DFT results

| Crystal | Symmetry | Method | ε_s |
|---|---|---|---|
| Cu2ScInO4 | P-3m1 | r2SCAN | 10.5 |
| triclinic BaAl₂GeS₆ | P1, triclinic | r2SCAN | 12.6 |